{"formula": "near-interface C dangling bond with three Si neighbours in SiO2 on the polar 4H-SiC surfaces", "case": "0.8 Å into the 4H-SiC from interface 2, the C face, (000-1), of 4H-SiC against SiO2, total charge 0, reaction: C-H + HCl → C-Cl + H2", "xc": "DFT (r2SCAN)", "remark": "one path at one site in one model; an end point may not be fully relaxed; the products have a lower arrangement; not checked against measurements", "relative energy of the final state (zero = neutral passivated site alone + HCl gas) [eV]": 4.94}